First-principles data

Formula	Space group	Case	Theory	Remark	Result
orthorhombic FeMnNiPt	Pmmm	-	PET-OMat-S (machine-learned potential)	-	bulk modulus 110 GPa
TiNbCN	P4/mmm	-	GGA-PBE	-	density of states within about 0.2 eV of the Fermi level 0.378 states/eV per atom; mean Fermi velocity 7.242 10⁵ m/s
orthorhombic B3N2P	Imm2	-	SevenNet-0 (machine-learned potential)	doubtful: it relaxed to a cell whose proportions differ from the given one's by over 8%	volume 7.5 Å³ per atom
hexagonal Al4LaRh6Y	P6/mmm	-	GGA-PBE	-	volume 17.4 Å³ per atom
orthorhombic C2GeO6	C222	-	WC	-	formation energy -0.90 eV per atom
rhombohedral C3Si2	R-3m	-	LDA	-	density of states within about 0.2 eV of the Fermi level 0.201 states/eV per atom
cubic Co7Ge6Hf4	Im-3m	-2.4% (110) biaxial strain	r²SCAN	doubtful: the average over energy may be far from the value at the Fermi level itself, and can even change the other way	density of states within about 0.4 eV of the Fermi level 0.380 states/eV per atom
tetragonal O2SnZn	P4mm	under 1 GPa	LDA	-	theoretical smallest direct gap 1.123 eV